| Crystal | Symmetry | Theory | Result |
|---|---|---|---|
| Ca₂AlGa₃Te₈ | #6 | r2SCAN | density 4.956 g/cm³; mean distance to the nearest neighbour 2.737 Å; lattice constant a 6.667 Å; lattice constant b 11.53 Å; lattice constant c 6.673 Å; β of the conventional cell 119.1 ° |
| AlLaAg₂ | #166 | PBEsol | density 7.203 g/cm³; mean distance to the nearest neighbour 2.825 Å; lattice constant a 4.621 Å; lattice constant c 14.27 Å; mean distance from the Al site to its 6 nearest neighbours 2.751 Å |